Simulation summary

compound & space group & functional & result \\
\hline
LiGa₄I₅ & I4 & r2SCAN+rVV10 & quadrupole coupling size (Ga) 1.80 MHz; highest NQR line (Ga) 0.908 MHz \\
CoRuIr & Imm2 & r2SCAN & quadrupole coupling size (Ru) 14.4 MHz; highest NQR line (Ru) 4.28 MHz \\
MnRhPdAl & I4̄m2 & r2SCAN & quadrupole coupling size (Al) 0.852 MHz; highest NQR line (Al) 0.256 MHz \\
TaPd2Au2 & C2/m & r2SCAN & quadrupole coupling size (Pd) 68.5 MHz; highest NQR line (Pd) 20.2 MHz \\
nickel dibromide & R3̄m & r2SCAN+U+rVV10 & quadrupole coupling size (Br) 38.5 MHz; highest NQR line (Br) 19.3 MHz \\
La₂Pd₄ZnSi₃ & P4̄m2 & r2SCAN & quadrupole coupling size (Zn) 11.9 MHz; highest NQR line (Zn) 3.56 MHz \\
ordered Cs₀.₅K₀.₅BeCl₃ & C2/c & r2SCAN+rVV10 & quadrupole coupling size (K) 0.705 MHz; highest NQR line (K) 0.363 MHz; field gradient Vzz (Be) 0.98 ×10²¹ V/m²; field gradient's asymmetry (Be) 0.04; quadrupole coupling size (Be) 1.26 MHz; highest NQR line (Be) 0.628 MHz \\
Rb₂CaCdAs₂ & P4̄m2 & r2SCAN+rVV10 & quadrupole coupling size (As) 130 MHz; highest NQR line (As) 70.5 MHz \\
Ca₂Pd₅Cu₂Ag & P4/mbm & r2SCAN & quadrupole coupling size (Cu) 35.7 MHz; highest NQR line (Cu) 18.1 MHz; field gradient Vzz (Ag) -7.31 ×10²¹ V/m²; field gradient's asymmetry (Ag) 0.00 \\
La₂CoF₈ & C2/m & r2SCAN+U & quadrupole coupling size (Co) 95.4 MHz; highest NQR line (Co) 19.9 MHz \\
LaMgRhSn₂ & P4/nmm & r2SCAN & quadrupole coupling size (Mg) 3.15 MHz; highest NQR line (Mg) 0.945 MHz; field gradient Vzz (Rh) -2.55 ×10²¹ V/m²; field gradient's asymmetry (Rh) 0.00 \\
Sr₂Gd₂Ge₂O & I4/mmm & r2SCAN & quadrupole coupling size (Gd) 370 MHz; highest NQR line (Gd) 187 MHz; field gradient Vzz (Ge) -2.32 ×10²¹ V/m²; field gradient's asymmetry (Ge) 0.00; quadrupole coupling size (Ge) 11.0 MHz; highest NQR line (Ge) 1.83 MHz \\
MoCoNi₄ & C2/m & r2SCAN & quadrupole coupling size (Co) 22.9 MHz; highest NQR line (Co) 4.59 MHz \\
Sc6BiSb3As2 & C2/m & r2SCAN & quadrupole coupling size (As) 8.70 MHz; highest NQR line (As) 4.43 MHz \\
Sr₂MgAu₄Ge₃ & P4̄m2 & r2SCAN & quadrupole coupling size (Mg) 0.984 MHz; highest NQR line (Mg) 0.295 MHz \\
TaNb6Ge & R-3m & r2SCAN & quadrupole coupling size (Ge) 9.27 MHz; highest NQR line (Ge) 1.54 MHz \\
V2Co2Rh & P4/mbm & r2SCAN & quadrupole coupling size (Co) 48.5 MHz; highest NQR line (Co) 9.80 MHz; field gradient Vzz (Rh) 2.09 ×10²¹ V/m²; field gradient's asymmetry (Rh) 0.00 \\
PdPt₂Cu & Imma & r2SCAN & quadrupole coupling size (Cu) 6.35 MHz; highest NQR line (Cu) 3.39 MHz \\
La₃Pd₄Al₄ & I4̄3m & r2SCAN & quadrupole coupling size (Pd) 108 MHz; highest NQR line (Pd) 32.3 MHz; field gradient Vzz (Al) -0.18 ×10²¹ V/m²; field gradient's asymmetry (Al) 0.00; quadrupole coupling size (Al) 0.628 MHz; highest NQR line (Al) 0.188 MHz \\
La₂IrIn & P4/mmm & r2SCAN & quadrupole coupling size (In) 232 MHz; highest NQR line (In) 38.7 MHz \\
Rb2Au2ZrTe4 & C222 & r2SCAN+rVV10 & quadrupole coupling size (Zr) 5.73 MHz; highest NQR line (Zr) 1.72 MHz; field gradient Vzz (Te) 24.1 ×10²¹ V/m²; field gradient's asymmetry (Te) 0.86 \\
TaNi2Pt5 & Pbam & r2SCAN & quadrupole coupling size (Ni) 5.85 MHz; highest NQR line (Ni) 3.19 MHz \\
C₁₆H₁₇ClO & P1̄ & r2SCAN+rVV10 & quadrupole coupling size (Cl) 68.4 MHz; highest NQR line (Cl) 34.2 MHz \\
CsCaCrCl₆ & P312 & r2SCAN+U+rVV10 & quadrupole coupling size (Ca) 1.40 MHz; highest NQR line (Ca) 0.300 MHz; field gradient Vzz (Cr) -0.144 ×10²¹ V/m²; field gradient's asymmetry (Cr) 0.00; quadrupole coupling size (Cr) 0.523 MHz; highest NQR line (Cr) 0.262 MHz \\
HfPdAg & C2/m & r2SCAN & quadrupole coupling size (Pd) 108 MHz; highest NQR line (Pd) 32.3 MHz; field gradient Vzz (Ag) -4.36 ×10²¹ V/m²; field gradient's asymmetry (Ag) 0.19 \\
KNaRuCl₆ & P3̄1c & r2SCAN+rVV10 & quadrupole coupling size (Na) 1.05 MHz; highest NQR line (Na) 0.529 MHz; field gradient Vzz (Ru) 21.5 ×10²¹ V/m²; field gradient's asymmetry (Ru) 0.05; quadrupole coupling size (Ru) 239 MHz; highest NQR line (Ru) 71.6 MHz \\
SrScPt2Al & I-4m2 & r2SCAN & quadrupole coupling size (Sc) 15.9 MHz; highest NQR line (Sc) 3.40 MHz; field gradient Vzz (Al) 0.56 ×10²¹ V/m²; field gradient's asymmetry (Al) 0.00; quadrupole coupling size (Al) 1.99 MHz; highest NQR line (Al) 0.597 MHz \\
KCr(CO3)2 & R-3 & r2SCAN+U & quadrupole coupling size (Cr) 1.26 MHz; highest NQR line (Cr) 0.632 MHz; field gradient Vzz (C) 3.01 ×10²¹ V/m²; field gradient's asymmetry (C) 0.00; field gradient Vzz (O) 12.7 ×10²¹ V/m²; field gradient's asymmetry (O) 0.94 \\
La2TaMoN5 & P21 & r2SCAN & quadrupole coupling size (Mo) 4.56 MHz; highest NQR line (Mo) 1.28 MHz \\
Ag2WS4 & I-42m & r2SCAN+rVV10 & quadrupole coupling size (S) 5.82 MHz; highest NQR line (S) 3.15 MHz \\
BiRuSbO₆ & P3̄1c & r2SCAN & quadrupole coupling size (Ru) 202 MHz; highest NQR line (Ru) 60.7 MHz; field gradient Vzz (Sb) 5.62 ×10²¹ V/m²; field gradient's asymmetry (Sb) 0.00; quadrupole coupling size (Sb) 73.8 MHz; highest NQR line (Sb) 22.1 MHz \\
C7H5IO & P21/c & r2SCAN+rVV10 & quadrupole coupling size (I) 1783 MHz; highest NQR line (I) 533 MHz \\